Simulation summary

formula; space group; system; functional; remark; surface energy [J/m2]
TiNiSb(110); F-43m; film thickness 12.5 Å; DFT (r2SCAN); -; 1.15
La3Co3Bi(0001); P63/m; film thickness 4.2 Å; DFT (PBEsol); -; 0.93
AgCuNiSn(010); Ama2; film thickness 13.4 Å; vdW-DF-cx; doubtful: it includes the strain energy of another functional's geometry; 1.16
Nb5Co(010); Cmmm; film thickness 13.3 Å; MACE-MPA-0 (machine-learned potential); -; 2.31
CdVO3(100); Pnma; film thickness 7.1 Å; PBEsol+SOC; doubtful: it includes the strain energy of another functional's geometry; 0.62
Y2GaTe(11-20); R-3m; film thickness 10.1 Å; DFT (PBEsol); -; 1.13
CuInSn(110); F-43m; film thickness 8.9 Å; GAM; doubtful: it includes the strain energy of another functional's geometry; 0.36
Mg4NbPd5; P4/mmm; (110) surface, 8.3 Å film; HSEsol; doubtful: it includes the strain energy of another functional's geometry; 1.47
Cr2CoB2(101); P4/mbm; film thickness 7.8 Å; HISS; doubtful: it includes the strain energy of another functional's geometry; 2.86
YSc2Ir3; P4/mmm; (110) surface, 6.8 Å film; DFT (LDA); doubtful: it includes the strain energy of another functional's geometry; 2.06
BaIrPtGa2; P4/nmm; (100) surface, 4.4 Å film; DFT (PBEsol); -; 1.04
Cu2I3; Cc; (010) surface, 18.4 Å film; r2SCAN+SOC; doubtful: it includes the strain energy of another functional's geometry; 0.15
SrSbAsO6(11-20); P312; film thickness 10.2 Å; hybrid DFT (HSE06); -; 1.01
Mg4La2IrRh; Amm2; (010) surface, 4.1 Å film; HSE12s; doubtful: it includes the strain energy of another functional's geometry; 0.75
Y3Cu(110); P4/mmm; film thickness 9.8 Å; MACE-MPA-0 (machine-learned potential); -; 0.81
Pt5Ag(110); P4/mmm; film thickness 5.9 Å; DFT (r2SCAN); -; 1.92
Ta2Co3Cu3(010); Cm; film thickness 9.0 Å; DFT (LDA); doubtful: it includes the strain energy of another functional's geometry; 3.20
MnCu2Zn6(010); C2/m; film thickness 5.7 Å; DFT (PBEsol); not the ground state; 1.41
Ta3V(110); Fm-3m; film thickness 4.5 Å; DFT (r2SCAN); -; 2.49
Cs2KNiF6(110); Fm-3m; film thickness 12.5 Å; CHGNet 0.3.0 (machine-learned potential); -; 0.32
SrRhCoSi2(100); I-4m2; film thickness 4.0 Å; DFT (r2SCAN); -; 1.63
CoNi4; I4/m; (100) surface, 8.2 Å film; DFT (r2SCAN); -; 2.74
CoCuSn2; P-6m2; (11-20) surface, 4.0 Å film; DFT (r2SCAN); -; 1.11
CoCu(100); P4/nmm; film thickness 5.4 Å; DFT (PBEsol); -; 2.33
Tl2HfSe3(010); P21/m; film thickness 7.9 Å; DFT (r2SCAN); -; 0.31
MgPb2S3(10-10); P-3m1; film thickness 13.8 Å; DFT (LDA); doubtful: it includes the strain energy of another functional's geometry; 0.76
SrSbO2Cl(010); P21/m; film thickness 6.2 Å; HSEsol; doubtful: it includes the strain energy of another functional's geometry; 0.48
MgScZr2(110); P4mm; film thickness 8.9 Å; r2SCAN+SOC; doubtful: it includes the strain energy of another functional's geometry; 1.38
Gd2Au2Sn(100); P4/mbm; film thickness 3.9 Å; DFT (r2SCAN); -; 1.09
GeTe(110); P4/m; film thickness 13.8 Å; AM05; -; 0.19
InGaSSe; Pmn21; (100) surface, 7.8 Å film; DFT (PBEsol); -; 0.43
Hf2Zr2VN5(100); C2/m; film thickness 13.7 Å; hybrid DFT (HSE06); doubtful: it includes the strain energy of another functional's geometry; 2.92